We ran r2SCAN+rVV10 on TDMAH adsorbed on clean W(110) (0.88 intact molecules per nm²) (remark: at best metastable, as a reacted form is lower in r2SCAN+rVV10) and found that its shortest bond from adsorbate N to surface W is 2.30 Å, its largest change in Hf-N bond length on adsorption is 0.139 Å, its largest change in C-N bond length on adsorption is 0.028 Å and its largest change in C-H bond length on adsorption is 0.027 Å.